First-principles data

DFT-r2SCAN run on threefold-coordinated Si atom with one dangling bond and three C neighbours, near the interface between SiO2 and 4H-SiC(1-100), 0.2 Å into the 4H-SiC from interface 1, total charge 0, reaction: Si• + HF → Si-F + H (remark: one path at one site in one model; the released atom ends up bonded, not free; the products have a lower arrangement; not checked against measurements) finished: energy of the final state with respect to the neutral dangling bond plus free HF = -0.41 eV